When Ca2IrH6 [Fm-3m] is calculated with DFT-r2SCAN, the phonon-limited resistivity at 300 K along the best direction in r2SCAN is 23.74 μΩ cm.
When LiMgAgZn [F-43m] is calculated with DFT-r2SCAN, the phonon-limited resistivity at 300 K along the best direction in r2SCAN is 5.87 μΩ cm, the ratio of the highest to the lowest resistivity by direction in r2SCAN is 1, the phonon-limited resistivity at 77 K by Ziman's formula is 0.99 μΩ cm, the rise of the phonon-limited resistivity with temperature at 300 K in r2SCAN is 0.37 % per K, the Drude lifetime of the electrons at 300 K in r2SCAN is 12.5 fs and the plasma energy in r2SCAN is 8.15 eV.
When Ga$_{5}$NiY$_{3}$ [P$\bar{6}$2m] is calculated with DFT-r2SCAN, the phonon-limited resistivity at 300 K along the best direction in r2SCAN is 37.49 μΩ cm, the ratio of the highest to the lowest resistivity by direction in r2SCAN is 1.02, the phonon-limited resistivity at 77 K by Ziman's formula in r2SCAN is 5.79 μΩ cm, the rise of the phonon-limited resistivity with temperature at 300 K in r2SCAN is 0.36 % per K, the Drude lifetime of the electrons at 300 K in r2SCAN is 18.3 fs and the plasma energy in r2SCAN is 2.66 eV.
When OsRuSi$_{2}$ [Fm$\bar{3}$m] is calculated with DFT-r2SCAN, the phonon-limited resistivity at 300 K along the best direction in r2SCAN is 4.23 μΩ cm, the ratio of the highest to the lowest resistivity by direction in r2SCAN is 1, the phonon-limited resistivity at 77 K by Ziman's formula is 0.63 μΩ cm, the rise of the phonon-limited resistivity with temperature at 300 K in r2SCAN is 0.38 % per K, the Drude lifetime of the electrons at 300 K in r2SCAN is 29.9 fs and the plasma energy in r2SCAN is 6.22 eV.
We ran DFT-r2SCAN on Ni$_{2}$La$_{2}$I [Ama2] and found that its phonon-limited resistivity at 300 K along the best direction in r2SCAN is 95.64 μΩ cm, its ratio of the highest to the lowest resistivity by direction in r2SCAN is 11.33, its phonon-limited resistivity at 77 K by Ziman's formula in r2SCAN is 30.21 μΩ cm, its rise of the phonon-limited resistivity with temperature at 300 K in r2SCAN is 0.348 % per K, its Drude lifetime of the electrons at 300 K in r2SCAN is 10.2 fs and its plasma energy in r2SCAN is 1.78 eV.
When rocksalt InTe is calculated with DFT-r2SCAN, the phonon-limited resistivity at 300 K along the best direction in r2SCAN is 24.70 μΩ cm.
We ran DFT-r2SCAN on MgPd [P4/mmm] and found that its phonon-limited resistivity at 300 K along the best direction in r2SCAN is 3.50 μΩ cm, its ratio of the highest to the lowest resistivity by direction in r2SCAN is 1.51, its phonon-limited resistivity at 77 K by Ziman's formula in r2SCAN is 0.80 μΩ cm, its rise of the phonon-limited resistivity with temperature at 300 K in r2SCAN is 0.36 % per K, its Drude lifetime of the electrons at 300 K in r2SCAN is 21.6 fs and its plasma energy in r2SCAN is 7.07 eV.
When LiNiCuSi [F-43m] is calculated with DFT-r2SCAN, the phonon-limited resistivity at 300 K along the best direction in r2SCAN is 6.20 μΩ cm, the ratio of the highest to the lowest resistivity by direction in r2SCAN is 1, the phonon-limited resistivity at 77 K by Ziman's formula in r2SCAN is 0.84 μΩ cm, the rise of the phonon-limited resistivity with temperature at 300 K is 0.38 % per K, the Drude lifetime of the electrons at 300 K in r2SCAN is 13.7 fs and the plasma energy in r2SCAN is 7.60 eV.
We ran DFT-r2SCAN on In$_{5}$PtLa$_{3}$ [P$\bar{6}$2m] and found that its phonon-limited resistivity at 300 K along the best direction in r2SCAN is 72.27 μΩ cm, its ratio of the highest to the lowest resistivity by direction in r2SCAN is 1.31, its phonon-limited resistivity at 77 K by Ziman's formula in r2SCAN is 15.56 μΩ cm, its rise of the phonon-limited resistivity with temperature at 300 K in r2SCAN is 0.347 % per K, its Drude lifetime of the electrons at 300 K is 17.7 fs and its plasma energy in r2SCAN is 1.88 eV.
We ran DFT-r2SCAN on Ca2YAs2 [R-3m] and found that its phonon-limited resistivity at 300 K along the best direction in r2SCAN is 36.62 μΩ cm, its ratio of the highest to the lowest resistivity by direction in r2SCAN is 9.9, its phonon-limited resistivity at 77 K by Ziman's formula in r2SCAN is 9.51 μΩ cm, its rise of the phonon-limited resistivity with temperature at 300 K in r2SCAN is 0.35 % per K, its Drude lifetime of the electrons at 300 K in r2SCAN is 27.6 fs and its plasma energy in r2SCAN is 1.84 eV.
When CaNiIn4 [Cmcm] is calculated with DFT-r2SCAN, the phonon-limited resistivity at 300 K along the best direction in r2SCAN is 9.79 μΩ cm, the ratio of the highest to the lowest resistivity by direction in r2SCAN is 2.2, the phonon-limited resistivity at 77 K by Ziman's formula is 2.84 μΩ cm, the rise of the phonon-limited resistivity with temperature at 300 K in r2SCAN is 0.347 % per K, the Drude lifetime of the electrons at 300 K in r2SCAN is 13.3 fs and the plasma energy in r2SCAN is 5.10 eV.
We ran DFT-r2SCAN on NaLi2PdAg2 [P4/mmm] and found that its phonon-limited resistivity at 300 K along the best direction in r2SCAN is 4.60 μΩ cm, its ratio of the highest to the lowest resistivity by direction in r2SCAN is 1.58, its phonon-limited resistivity at 77 K by Ziman's formula in r2SCAN is 1.01 μΩ cm, its rise of the phonon-limited resistivity with temperature at 300 K in r2SCAN is 0.361 % per K, its Drude lifetime of the electrons at 300 K in r2SCAN is 20.7 fs and its plasma energy in r2SCAN is 6.72 eV.